Q: What does RPBE give for thulium nickel borocarbide (I4/mmm)?
A: The atomic volume is 10.9 Å3/atom.

Q: What does RPBE give for Ni2Si (Pnma)?
A: The elastic stiffness c33 is 305 GPa, the elastic stiffness c44 is 49.8 GPa and the elastic stiffness c66 is 64.1 GPa.